{"compound": "titanium disulphide (TiS2)", "space_group": "I-42d", "method": "PBE", "enthalpy of formation [eV/atom]": -1.12, "lab value": "TiS2 (hexagonal, P-3m1): formation enthalpy = -407.1 kJ/mol (298 K)"}
{"compound": "InGa3P4", "space_group": "Cm", "method": "MS2", "remark": "doubtful: it includes the strain energy of another functional's geometry", "enthalpy of formation [eV/atom]": -0.35}
{"compound": "SnZnSe2", "space_group": "R3m", "method": "PET-OMat-S+D3(BJ) (machine-learned potential)", "enthalpy of formation [eV/atom]": -0.40}
{"compound": "BiSb3Se3Te3", "space_group": "Pm", "method": "r²SCAN+D3(BJ)", "remark": "doubtful: it includes the strain energy of another functional's geometry", "enthalpy of formation [eV/atom]": -0.21}
{"compound": "Pd2Pt2Si3Ge", "space_group": "Pm", "method": "MACE-MPA-0 (machine-learned potential)", "enthalpy of formation [eV/atom]": -0.58}
{"compound": "Sc4InN5", "space_group": "R-3m", "method": "PBEsol", "enthalpy of formation [eV/atom]": -1.64}
{"compound": "Co2Ni2GeSi3", "space_group": "Pm", "method": "PBE", "remark": "doubtful: it includes the strain energy of another functional's geometry", "enthalpy of formation [eV/atom]": -0.44}
{"compound": "TaWS4", "space_group": "Cm", "system": "ultrathin sheet, 1 layer", "method": "PET-OMAD-S (machine-learned potential)", "remark": "doubtful: it includes the strain energy of another functional's geometry", "enthalpy of formation [eV/atom]": -1.01}
{"compound": "NbTaV2Se8", "space_group": "P-1", "method": "PBEsol", "enthalpy of formation [eV/atom]": -0.64}
{"compound": "NiMg", "space_group": "Pm-3m", "method": "PBE", "remark": "doubtful: it includes the strain energy of another functional's geometry", "enthalpy of formation [eV/atom]": -0.15}
{"compound": "TiSnSe2Te2", "space_group": "Pm", "system": "ultrathin sheet, 1 layer", "method": "LDA", "remark": "doubtful: it includes the strain energy of another functional's geometry", "enthalpy of formation [eV/atom]": -0.47}
{"compound": "ZrTiSi4", "space_group": "F222", "method": "PBEsol", "enthalpy of formation [eV/atom]": -0.63}